Calculated properties

We ran r2SCAN on the (11-20) surface of HgBiAs in P3m1 (8.2 Å film) and found that its ionisation energy is 4.6 eV.
When Ge substituting for C in Nb4AlSnC2 in P-6m2 (1 in 8) is calculated with PBEsol, the DOS near E_F (about ±0.4 eV) is 0.478 states/eV per atom.
When a two-dimensional structure of ordered W₀.₅Mo₀.₅S₁.₅Se₀.₅ in #26 (3-layer) is calculated with rVV10 (remark: doubtful), the electron affinity is 5.1 eV.
When Rh substituting for Ge in LiNbO3-type ZnGeO3 in R3c (1 in 8) is calculated with HISS (remark: doubtful), the calculated largest energy gap near the Fermi level is 2.698 eV.
When a neutral Sn-site vacancy (VSn) (site 1 of 2) in ordered Mg₁.₅Zn₀.₅SnO₃ in #6 (supercell of 24 atoms) is calculated with PBE0-1/3 (remark: doubtful), the calculated largest energy gap near the Fermi level is 2.626 eV.
When a (11-20)-oriented surface of KMg₂Cd₂As₃ in #166 (d_slab = 4.4 Å) is calculated with HSE06, the electron affinity is 2.7 eV.
When a (100)-oriented surface of Sc₄Ru₃Co in #139 (d_slab = 4.4 Å) is calculated with PBEsol, the DOS near E_F (about ±0.2 eV) is 1.113 states/eV per atom, the spin polarisation near the Fermi level is -35.66 % and the largest atomic spin magnetic moment is 1.214 μB.
When the (010) surface of SrSO3 in P21/m (7.9 Å film) is calculated with r2SCAN, the ionisation energy is 5.9 eV.
We ran PBEsol on Ca2Pd6Sn in P-3m1 and found that its DOS near E_F (about ±0.2 eV) is 0.407 states/eV per atom, its VRH shear modulus G is 22.79 GPa, its E_Hill is 64.03 GPa, its C11 is 165.1 GPa, its C12 is 78.82 GPa and its C13 is 93.01 GPa.
We ran HISS on a neutral Au-site vacancy (VAu) in Sr₄AuN₂I in #166 (supercell of 32 atoms) and found that its calculated largest energy gap near the Fermi level is 1.190 eV, its total spin moment m_s of the cell is 1 μB and its largest atomic spin magnetic moment is 0.046 μB.
When Ni₅Si in #65 is calculated with PBEsol, the volume per atom is 10 Å³ per atom.
We ran PBEsol on a (100)-oriented surface of Hf₂PdSi₂ in #71 (d_slab = 3.8 Å) and found that its surface energy per unit area is 2.3 J m⁻².
We ran r2SCAN on neutral antisite Al on the Ge sublattice (AlGe) (site 2 of 2) in Fe₂AlGe in #221 (supercell of 32 atoms) and found that its DOS near E_F (about ±0.4 eV) is 0.616 states/eV per atom, its spin polarisation near the Fermi level is -38.37 %, its total spin moment m_s of the cell is 3.94 μB and its largest atomic spin magnetic moment is 1.034 μB.
We ran r2SCAN on a (010)-oriented surface of InAuNiSn in #12 (d_slab = 10.3 Å) and found that its DOS near E_F (about ±0.2 eV) is 0.481 states/eV per atom.
When the (100) surface of TaNb2Si2 in P4/mbm (13.4 Å film) is calculated with r²SCAN+SOC, the E_vac − E_F is 4.3 eV.
We ran HSE06 on the (0001) surface of RhAl3 in P63/mmc (11.6 Å film) (remark: doubtful: it includes the strain energy of another functional's geometry) and found that its surface energy per unit area is 1.6 J m⁻².
We ran r2SCAN on Na3BrI2 in Immm and found that its volume per atom is 31 Å³ per atom.
We ran PBEsol+SOC on a (110)-oriented surface of CoPtNi₂Al₂ in #99 (d_slab = 4.0 Å) and found that its DOS near E_F (about ±0.2 eV) is 0.871 states/eV per atom, its largest atomic spin magnetic moment is 1.180 μB and its maximum on-site orbital magnetic moment (absolute value) is 0.052 μB.
When WMo11 in Immm is calculated with TPSS, the DOS near E_F (about ±0.4 eV) is 0.637 states/eV per atom.
We ran mTASK on a neutral K vacancy (20-fold site) in K3YbV2O8 in P-3m1 (28-atom cell) (remark: doubtful; 4f levels left out) and found that its calculated largest energy gap near the Fermi level is 3.943 eV.
We ran PBEsol on H2MnOCl2 in Pnma and found that its magnetization M is 0.8 Bohr magnetons per atom.
We ran HSE06 on a neutral Cu-on-Pt antisite in PtNiCuAl3 in P3m1 (36-atom cell) and found that its DOS near E_F (about ±0.4 eV) is 0.208 states/eV per atom.
When LaZnAl in #12 is calculated with PBEsol, the bulk modulus is 59 GPa.
When Y₂Au₃Zn₄Al in #115 is calculated with HSE06, the DOS near E_F (about ±0.4 eV) is 0.391 states/eV per atom.